When the cyclic adsorbate cyclo[C(CH2CH3)CH2CH2CH2CH2] on a Ru(0001) slab is calculated with rev-vdW-DF2 (remark: some starts fell apart, so it may be short-lived), the shortest interfacial C–Ru bond, adsorbate C to surface Ru is 2.20 Å and the maximum C-C bond length within the adsorbate is 1.54 Å.